Computed values

When an H atom (of a hydroxyl; nearest O at 0.969 and 2.42 Å; its O has Zn at 2.06 Å (which has 4 O), Zn at 2.07 Å (4 O), In at 2.24 Å (6 O)) at interstitial H (charge -1; as a hydroxyl; nearest metals Zn at 2.6 Å, Zn at 2.7 Å, In at 2.7 Å, In at 2.9 Å and Zn at 3.4 Å) in am-InGaZnO4 is calculated with LAK on r2SCAN geometries (remark: such values missed their lab check, which had only other elements; a learned potential made the glass; it may ionize in a larger cell; metals trap two of the electrons, and in HSE06 such forms are almost never as stable as charge +1), the C_Q (e²qQ/h) of ²H is 0.294 MHz and the EFG asymmetry parameter η is 0.01.